Calculated properties

We ran PBE+D3(BJ) on 1T-tin disulfide and found that its Hill-averaged shear modulus GH is 23.23 GPa, its VRH-averaged elastic modulus E is 57.27 GPa, its single-crystal elastic constant C11 is 126.4 GPa, its single-crystal elastic constant C12 is 32.85 GPa and its single-crystal elastic constant C13 is 13.68 GPa.